Calculated properties

Calculations on MgPTe3 (space group R-3, #148) with r2SCAN+rVV10 yield a mean atoms-in-molecules (AIM) charge on Mg of 1.63 e, a mean atoms-in-molecules (AIM) charge on P of -0.17 e and a mean atoms-in-molecules (AIM) charge on Te of -0.49 e.